[CCSD(T)//ωB97X-D3(BJ)] dissociative ionization of gaseous SiCl2(OH2) to SiCl2⁺ + H2O + 2e⁻ by electron impact (remark: not checked against measurements): thermochemical threshold Eth(0 K) = 10.03 eV
[ωB97M-V//ωB97X-D3(BJ)] gas-phase dissociative electron attachment e⁻ + Hmmp → CH3OCH2C(CH3)2 + OH⁻, parent molecule: 1-methoxy-2-methyl-2-propanol (remark: not checked against measurements): thermochemical threshold Eth(0 K) = 2.42 eV
[B2GP-PLYP-D3(BJ)//ωB97X-D3(BJ)] gas-phase electron-impact dissociative ionization ZrCl4(AsH3) + e⁻ → AsH3⁺ + ZrCl4 + 2e⁻ (remark: not checked against measurements): thermochemical threshold Eth(0 K) = 10.08 eV
[ωB97M-V//ωB97X-D3(BJ)] reaction ZrCl(OH)2(g) + e⁻ → Zr(OH)2⁺(g) + Cl⁻(g) + e⁻ (remark: not checked against measurements): thermochemical threshold Eth(0 K) = 7.98 eV